Computed values

Ni₆SbTe₂ (space group I4mm), (100) face, 7.5 Å thick film; PET-OMat-S (machine-learned potential); surface energy per unit area 0.96 J/m²
Ba₂SrFeSn₂O₉ (space group P3m1); r2SCAN; average volume per atom 13.2 Å3/atom
ordered Sn₀.₂₅Si₀.₂₅Ge₀.₅ (space group Imm2), (110) face, H-capped slab of thickness 11.8 Å; PBEsol; theoretical bandgap 0.90 eV
Ti2Nb2Ge7Si (space group C2); SCAN; density of states within about 0.4 eV of the Fermi energy 0.343 states/eV per atom
bismuth orthoborate (space group P2₁/c), (001) face, 7.9 Å thick film; r2SCAN; surface energy per unit area 0.51 J/m²
Pt₅Zn₃ (space group Cmmm), neutral missing Zn atom (next to 10 Pt and 2 Zn), in the platinum-rich limit, using a cell of 32 atoms; PBEsol; formation energy 1.20 eV
In2SnTeO8 (space group Cmmm); LDA (remark: doubtful); mean high-frequency relative permittivity 4.689; long-wavelength index of refraction (isotropic average) 2.166
La₂Ru₂Al (space group C2/c); HSE06; ΔE_f -0.49 eV per atom